compound  system  method  remark  result
aqueous Ge(OGeH3)2(OH)-OGeH3 + H2O2 reaction (Ge–O cleaved, etchant O–O bond preserved, GeO2 cluster model)  3 added explicit waters, c(etchant) = 1 mol/L, along the associative path  LC-ωPBE-D3(BJ)/SMD//B3LYP-D4  this method missed its lab check  G(reactant complex) − G(separated reactants) at 25 °C 19.5 kJ mol⁻¹; ΔG(INT1, adduct) at 25 °C relative to separated reactants 72.7 kJ mol⁻¹; ΔG of the second intermediate vs. separated reactants (adduct, 25 °C) 48.1 kJ mol⁻¹; TS3 free energy vs. free reactants (Ge-O bond rupture, 25 °C) 54.7 kJ mol⁻¹; G(product complex) − G(separated reactants) at 25 °C 41.3 kJ mol⁻¹
aqueous Si(GeH3)(OH)2-GeH3 + OH⁻ reaction (Si–Ge cleavage, SiGe cluster model)  1 further explicit water, etchant at 1 mol/L, associative path  LC-ωPBE-D3(BJ)/SMD//B3LYP-D4  this method missed its lab check; with so few waters the separated reactants lie too high, so the etchant seems too reactive  G(reactant complex) − G(separated reactants) at 25 °C -22.7 kJ mol⁻¹; free energy of TS1 with respect to the isolated reactants at 25 °C (Si–O formation with 2 H transfers) 29.2 kJ mol⁻¹; ΔG(INT1, adduct) at 25 °C relative to separated reactants -16.8 kJ mol⁻¹; ΔG‡(TS2) with respect to the separated reactants for Si–Ge bond scission at 25 °C -10.8 kJ mol⁻¹; relative Gibbs energy ΔG of INT2 (bond cleaved, incoming group bound to the central atom, 25 °C, separated reactants as zero) -50.3 kJ mol⁻¹; TS3 free energy referenced to the free reactants (H transfer, 25 °C) -37.9 kJ mol⁻¹
aqueous-phase Al–N bond scission by HF + H3O⁺ in the AlN model cluster Al(NH2)2(NH3)-NHAl(NH2)2(NH3)  3 additional explicit water molecules, 1 M preassociated etchant, incoming ligand binds to the metal first  PBE0-D3(BJ)/SMD//B3LYP-D4  this method missed its lab check; includes the metal's uptake of water; the metal may hold too few waters; forms with a further bridge, which can be much lower, were left out  G(reactant complex) − G(separated reactants) at 25 °C -407.0 kJ mol⁻¹; ΔG_TS1 relative to the sum of the isolated reactants (Al–F bond making, T = 25 °C) -367.7 kJ mol⁻¹; ΔG(INT) relative to isolated reactants (bond unbroken, new metal-bound group other than H₂O, T = 25 °C) -435.2 kJ mol⁻¹; ΔG‡(TS2) with respect to the separated reactants for Al–N bond scission at 25 °C -364.7 kJ mol⁻¹; G(product complex) − G(separated reactants) at 25 °C -458.3 kJ mol⁻¹
the aqueous cleavage of the Si-O bond of Si(OH)2F-OSi(OH)3 (a cluster model of SiO2) by HF2⁻  1 further explicit water, etchant at 1 mol/L, associative path  ωB97M-V/SMD//B3LYP-D4  this method missed its lab check; with so few waters the separated reactants lie too high, so the etchant seems too reactive  G(reactant complex) − G(separated reactants) at 25 °C -9.2 kJ mol⁻¹; ΔG_TS1 relative to the sum of the isolated reactants (Si–F bond making, T = 25 °C) 13.7 kJ mol⁻¹; Gibbs energy of the addition intermediate at 25 °C measured from the isolated reactants -3.2 kJ mol⁻¹; ΔG‡ of the second TS (Si–O scission with H transfer, 25 °C) measured from the separated reactants 29.1 kJ mol⁻¹; G(product complex) − G(separated reactants) at 25 °C -22.1 kJ mol⁻¹
cleavage of the Ta–O bond by H3PO4 in water for the TaO(OH)2-OTaO(OH)2 cluster model of Ta2O5  without additional explicit water molecules, etchant 1 mol L⁻¹, route in which the metal binds the incoming group first  ωB97M-V/SMD//B3LYP-D4  this method missed its lab check; includes the metal's uptake of water; the metal may hold too few waters; forms with a further bridge, which can be much lower, were left out  G(reactant complex) − G(separated reactants) at 25 °C -12.0 kJ mol⁻¹; ΔG_TS1 relative to the sum of the isolated reactants (Ta–O bond making, T = 25 °C) -10.7 kJ mol⁻¹; relative Gibbs energy of intermediate 1 (bond intact, new group other than H2O on the metal center, 25 °C, separated reactants = 0) -54.1 kJ mol⁻¹; free energy of the second transition state (formation of the Ta–O bond) relative to the isolated reactants at 25 °C -42.1 kJ mol⁻¹; ΔG(separated reactants → Int2) at 25 °C, with the bond still intact and a new ligand other than water on the metal -80.4 kJ mol⁻¹; TS3 free energy vs. free reactants (Ta-O bond rupture, 25 °C) -15.6 kJ mol⁻¹
aqueous cleavage of the Si-O bond of Si(C(CH3)3)(CH3)2-OSiH3 (a cluster model of a silylated oxide or low-k film) by F⁻  3 added explicit waters, c(etchant) = 1 mol/L, along the associative path  ωB97M-V/SMD//B3LYP-D4  this method missed its lab check  G(reactant complex) − G(separated reactants) at 25 °C 34.3 kJ mol⁻¹; ΔG_TS1 relative to the sum of the isolated reactants (Si–F bond making, T = 25 °C) 97.8 kJ mol⁻¹; Gibbs energy of the addition intermediate at 25 °C measured from the isolated reactants 94.8 kJ mol⁻¹; ΔG‡(TS2) with respect to the separated reactants for Si–O bond scission at 25 °C 106.1 kJ mol⁻¹; G(product complex) − G(separated reactants) at 25 °C 53.6 kJ mol⁻¹
the aqueous cleavage of the Si-Br bond of Si(SiH3)3-Br (a cluster model of silicon after a halogen's etch) by water  1 further explicit water, in pure water, associative path  r²SCAN-D4/SMD//B3LYP-D4  this method missed its lab check  G(reactant complex) − G(separated reactants) at 25 °C 25.1 kJ mol⁻¹; ΔG_TS1 relative to the sum of the isolated reactants (Si–O bond making, T = 25 °C) 26.8 kJ mol⁻¹; Gibbs energy of the addition intermediate at 25 °C measured from the isolated reactants 24.5 kJ mol⁻¹; G(product complex) − G(separated reactants) at 25 °C 19.2 kJ mol⁻¹
cleavage of the Sc–O bond by HCl in water for the ScCl2(H2O)-OSc(OH)2(H2O) cluster model of Sc2O3  3 additional explicit water molecules, 1 M preassociated etchant, incoming ligand binds to the metal first  PBE0-D3(BJ)/SMD//B3LYP-D4  this method missed its lab check; includes the metal's uptake of water; the metal may hold too few waters; forms with a further bridge, which can be much lower, were left out  G(reactant complex) − G(separated reactants) at 25 °C -101.8 kJ mol⁻¹; ΔG_TS1 relative to the sum of the isolated reactants (Sc–Cl bond making, T = 25 °C) -83.7 kJ mol⁻¹; ΔG(INT) relative to isolated reactants (bond unbroken, new metal-bound group other than H₂O, T = 25 °C) -118.5 kJ mol⁻¹; ΔG‡(TS2) with respect to the separated reactants for Sc–O bond scission at 25 °C -66.7 kJ mol⁻¹; G(product complex) − G(separated reactants) at 25 °C -91.9 kJ mol⁻¹
the aqueous cleavage of the Si-O bond of Si-OH at a corner of the cube Si8O12, whose other corners bear H (a cluster model of SiO2) by water (helped by H3PO4)  3 further explicit waters, etchant at 1 mol/L, associative path  ωB97M-V/C-PCM//B3LYP-D4  this method missed its lab check  G(reactant complex) − G(separated reactants) at 25 °C 19.3 kJ mol⁻¹; free energy of TS1 with respect to the isolated reactants at 25 °C (Si–O formation with 2 H transfers) 87.7 kJ mol⁻¹; ΔG‡(TS2) with respect to the separated reactants for Si–O bond scission at 25 °C 70.1 kJ mol⁻¹; G(product complex) − G(separated reactants) at 25 °C 22.9 kJ mol⁻¹
Ta–O bond-breaking reaction of the Ta2O5 model cluster TaO(OH)2-OTaO(OH)2 with AcOH in water  3 additional explicit water molecules, 1 M etchant, pathway in which the metal first binds the incoming group  ωB97M-V/SMD//B3LYP-D4  this method missed its lab check; includes the metal's uptake of water; the metal may hold too few waters; forms with a further bridge, which can be much lower, were left out  G(reactant complex) − G(separated reactants) at 25 °C -74.7 kJ mol⁻¹; free energy of intermediate 3 with respect to the isolated reactants at 25 °C (bond not yet cleaved, metal bearing a new group other than water) -56.7 kJ mol⁻¹
Si(OH)3-Si(OH)3 + H2O in water, Si-Si bond cleavage (cluster model of silicon)  associative reaction in pure water with 3 more waters included explicitly  LC-ωPBE-D3(BJ)/SMD//B3LYP-D4  this method missed its lab check  G(reactant complex) − G(separated reactants) at 25 °C 14.1 kJ mol⁻¹; ΔG(INT1, adduct) at 25 °C relative to separated reactants 87.4 kJ mol⁻¹; Gibbs free energy ΔG at 25 °C of the second transition state, in which the Si–Si bond breaks, referenced to infinitely separated reactants 123.9 kJ mol⁻¹; relative Gibbs energy ΔG of INT2 (bond cleaved, incoming group bound to the central atom, 25 °C, separated reactants as zero) 83.6 kJ mol⁻¹; Gibbs free energy of TS3 (3 H transfers) relative to the separated reactants at 25 °C 105.0 kJ mol⁻¹; G(product complex) − G(separated reactants) at 25 °C -110.6 kJ mol⁻¹
the aqueous cleavage of the Si-N bond of Si(NH2)3-NH2 (a cluster model of silicon nitride) by H3PO4  1 further explicit water, etchant at 1 mol/L, associative path  ωB97M-V/SMD//B3LYP-D4  this method missed its lab check  G(reactant complex) − G(separated reactants) at 25 °C -24.4 kJ mol⁻¹; G_rel of the Si–O bond-forming, H-transfer transition state TS1 (25 °C, zero at separated reactants) -4.5 kJ mol⁻¹; Gibbs energy of the addition intermediate at 25 °C measured from the isolated reactants -89.7 kJ mol⁻¹; ΔG‡(TS2) with respect to the separated reactants for Si–N bond scission at 25 °C -52.1 kJ mol⁻¹; G(product complex) − G(separated reactants) at 25 °C -127.0 kJ mol⁻¹
the aqueous cleavage of the Si-N bond of Si(OH)3-NHSiH3 (a cluster model of silicon nitride) by H3PO4  no further explicit waters, etchant at 1 mol/L, associative path  ωB97M-V/SMD//B3LYP-D4  this method missed its lab check  G(reactant complex) − G(separated reactants) at 25 °C 19.1 kJ mol⁻¹; ΔG_TS1 relative to the sum of the isolated reactants (Si–O bond making, T = 25 °C) 31.1 kJ mol⁻¹; Gibbs energy of the addition intermediate at 25 °C measured from the isolated reactants -6.2 kJ mol⁻¹; ΔG‡(TS2) with respect to the separated reactants for Si–N bond scission at 25 °C 5.1 kJ mol⁻¹; G(product complex) − G(separated reactants) at 25 °C -44.3 kJ mol⁻¹
Sn–N bond cleavage in SnF3-NHSn(OH)3 (a cluster model of the oxidized tin nitride surface) by F⁻ in aqueous solution  3 additional explicit water molecules, 1 M etchant, pathway in which the metal first binds the incoming group  r²SCAN-D4/SMD//B3LYP-D4  this method missed its lab check; includes the metal's uptake of water; the metal may hold too few waters; forms with a further bridge, which can be much lower, were left out  G(reactant complex) − G(separated reactants) at 25 °C -182.6 kJ mol⁻¹; ΔG_TS1 relative to the sum of the isolated reactants (Sn–F bond making, T = 25 °C) -148.3 kJ mol⁻¹; ΔG(INT) relative to isolated reactants (bond unbroken, new metal-bound group other than H₂O, T = 25 °C) -225.9 kJ mol⁻¹; Gibbs energy of the second transition state relative to the separated reactants, Sn–O forms and Sn–N breaks, 25 °C -114.5 kJ mol⁻¹; G(product complex) − G(separated reactants) at 25 °C -223.0 kJ mol⁻¹
HO2⁻ cleavage of the Si–N bond in Si(NHSiH3)2(NH2)–NHSiH3 (Si3N4 cluster model) in aqueous solution, without O–O bond scission  3 added explicit waters, c(etchant) = 1 mol/L, along the associative path  ωB97M-V/SMD//B3LYP-D4  this method missed its lab check  G(reactant complex) − G(separated reactants) at 25 °C 5.1 kJ mol⁻¹; ΔG_TS1 relative to the sum of the isolated reactants (Si–O bond making, T = 25 °C) 38.3 kJ mol⁻¹; ΔG(INT1, adduct) at 25 °C relative to separated reactants 22.9 kJ mol⁻¹; Gibbs free energy of the second transition state (H transfer) relative to the separated reactants at 25 °C 53.3 kJ mol⁻¹; ΔG of the second intermediate vs. separated reactants (adduct, 25 °C) 47.9 kJ mol⁻¹; TS3 free energy vs. free reactants (Si-N bond rupture, 25 °C) 52.0 kJ mol⁻¹
Ti–N bond-breaking step in wet etching of surface-oxidized titanium nitride by aqueous HF with H3O⁺ (TiF3-NHTi(OH)3 cluster)  3 additional explicit water molecules, 1 M preassociated etchant, incoming ligand binds to the metal first  ωB97M-V/C-PCM//B3LYP-D4  this method missed its lab check; includes the metal's uptake of water; the metal may hold too few waters; forms with a further bridge, which can be much lower, were left out  G(reactant complex) − G(separated reactants) at 25 °C -99.3 kJ mol⁻¹; ΔG_TS1 relative to the sum of the isolated reactants (Ti–F bond making, T = 25 °C) -78.1 kJ mol⁻¹; relative Gibbs energy of intermediate 1 (bond intact, new group other than H2O on the metal center, 25 °C, separated reactants = 0) -85.6 kJ mol⁻¹; ΔG(separated reactants → Int2) at 25 °C, with the bond still intact and a new ligand other than water on the metal -140.6 kJ mol⁻¹; ΔG(isolated reactants → TS3) at 25 °C with Ti-N bond breaking and H transfer in TS3 -105.9 kJ mol⁻¹; G(product complex) − G(separated reactants) at 25 °C -231.7 kJ mol⁻¹